{"compound": "calcium cadmium fluoride Ca₃CdF₈", "space_group": "Pm3̄m", "method": "PET-OMat-S (machine-learned potential)", "average volume per atom [Å³ per atom]": 14.0}
{"compound": "zinc-blende BP", "system": "Be_B, 1-in-27 replacement", "method": "PBE", "remark": "doubtful: the moment doesn't fit the electron count, so bands are partly filled on this k-mesh", "net magnetic moment of the simulation cell (spin only) [μ_B]": 0.653, "largest local magnetic moment (spin contribution) [μ_B]": 0.023}
{"compound": "ordered Sn₀.₂₅Ge₀.₇₅", "space_group": "P6₃mc", "system": "neutral V_Sn, 32-atom simulation cell, Sn-rich chemical potentials", "method": "revPBE", "remark": "doubtful: it includes the strain energy of another functional's geometry", "energy of formation [eV]": 1.70}
{"compound": "GeCSn₁₄", "space_group": "F4̄3m", "method": "PBEsol", "near-Fermi-level density of states (DOS, window half-width ≈ 0.4 eV) [states/eV per atom]": 0.254, "energy relative to the composition-weighted average of GeSn₇ and CSn₇ in their P4̄3m forms [meV/atom]": 12.03}
{"compound": "Pd3P", "space_group": "Pnma", "system": "(010) surface, 7.4 Å film", "method": "PBEsol", "near-Fermi-level density of states (DOS, window half-width ≈ 0.2 eV) [states/eV per atom]": 0.398}
{"compound": "ordered Zr₀.₆Ti₀.₄C", "space_group": "C2/m", "system": "neutral V_Zr (site 1 of 2), relative to the pure elements, supercell of 30 atoms", "method": "PBE", "energy of formation [eV]": 8.70}
{"compound": "titanium niobium vanadium oxide Ti₂NbVO₈", "space_group": "P1", "system": "Co_Ti (site 2 of 2), 1-in-6 replacement", "method": "revPBE", "net magnetic moment of the simulation cell (spin only) [μ_B]": 5.007, "largest local magnetic moment (spin contribution) [μ_B]": 1.763}
{"compound": "Nb2AsP", "space_group": "Imm2", "method": "r2SCAN", "remark": "doubtful", "near-Fermi-level density of states (DOS, window half-width ≈ 0.2 eV) [states/eV per atom]": 0.159, "mean magnitude of the group velocity on the Fermi surface [10⁵ m/s]": 3.312}